{"formula": "Rb2CaMgSb2", "sg": "Ima2", "xc": "r²SCAN", "average electron effective mass [m_0]": 0.22}
{"formula": "Mg5Mn2Se3Te4", "sg": "R3m", "xc": "r²SCAN", "highest spin magnetic moment among all atomic sites [μB]": 4.430}
{"formula": "Ta-Hf-W compound Ta3Hf2W3", "sg": "Immm, No. 71", "xc": "PBEsol", "atomic volume [Å^3/atom]": 18}
{"formula": "Sc-Rh-Zn-Pb compound Sc2Rh4ZnPb", "sg": "R-3m, No. 166", "xc": "r²SCAN", "formation energy per atom [eV per atom]": -0.8}
{"formula": "Nb4VRh5", "sg": "P4/mmm", "case": "-1.5% biaxial strain in the (001) plane", "xc": "PBEsol", "remark": "doubtful", "strain energy [meV/atom]": 8.380}
{"formula": "Nb-Co-Al compound NbCo2Al6", "sg": "Fmmm, No. 69", "xc": "MACE-MPA-0 (machine-learned potential)", "remark": "without LO-TO splitting", "highest Γ-point phonon frequency [cm⁻¹]": 397}
{"formula": "germanium diselenide", "sg": "I-42d, No. 122", "case": "constrained to the GeS2 lattice", "expt.": "unstrained GeSe2 (amorphous): optical gap = 2.2 eV (optical absorption)", "xc": "GW (G₀W₀@PBEsol)", "calculated band gap [eV]": 1.6}
{"formula": "B4NP2As", "sg": "P3m1, No. 156", "xc": "r2SCAN0", "calculated smallest valence-to-conduction band gap at the same k-point [eV]": 1.379}
{"formula": "chromium zirconium nitride CrZrN2", "sg": "C2/m, No. 12", "case": "↑↑↓", "xc": "PBEsol", "net magnetic moment μ [Bohr magnetons per atom]": 0.2}
{"formula": "Mn-Au-Zn compound MnAuZn6", "sg": "P4/mmm, No. 123", "case": "alternating spin-up and spin-down (110) planes", "xc": "PBEsol", "density of electronic states g(E) within roughly 0.4 eV on either side of the Fermi level [states/eV per atom]": 0.373, "highest spin magnetic moment among all atomic sites [μB]": 2.896, "total energy relative to the ferromagnetically initialized calculation [meV per Mn atom]": 51.28}
{"formula": "ordered Ge0.5Si3.5C", "sg": "Imm2, No. 44", "case": "at 3 gigapascals", "xc": "mBEEF", "density of electronic states g(E) within roughly 0.2 eV on either side of the Fermi level [states/eV per atom]": 0.214}
{"formula": "Mo-Al compound Mo7Al", "sg": "Fm-3m, No. 225", "xc": "EAM (force field)", "Hill shear modulus [GPa]": 43.09, "Young's modulus (Voigt–Reuss–Hill average) [GPa]": 116.0, "elastic stiffness coefficient c11 [GPa]": 156.2, "elastic stiffness coefficient c12 [GPa]": 109.6, "elastic stiffness coefficient c44 [GPa]": 64.98, "νH": 0.345}